crystal, space group, case, theory, remark, Seebeck coefficient at 300 K and a carrier concentration of 1e+18 cm⁻³ [μV K⁻¹], Seebeck coefficient at 300 K and a carrier concentration of 1e+19 cm⁻³ [μV K⁻¹], Seebeck coefficient at 300 K and a carrier concentration of 1e+20 cm⁻³ [μV K⁻¹], Seebeck coefficient at 300 K and a carrier concentration of 1e+21 cm⁻³ [μV K⁻¹]
arsenopyrite-type FeAsSe, -, holes, r2SCAN + SOC, "The undoped crystal's own electrons and holes change the coefficient by 10 μV/K or more up to 10¹⁹ per cm³ at 600 K and up to 10²⁰ at 900 K, and the second set's often at heavier doping and lower temperature too. Those values, of which some even have their sign reversed, hang on the gap, and on giving electrons and holes the same relaxation time. r2SCAN usually makes a gap too narrow", 668, 471, 278, 132
Sr2VN3, C2/c, holes, r2SCAN + SOC, -, 625, 428, 236, 74
rhombohedral PrAlH₆, "R3̄m, no. 166", electrons, HSE06, -, -375, -195, -114, -42
hexagonal TmCuPb, "P6₃mc, no. 186", holes, HSE06, -, -10, -10, -10, 0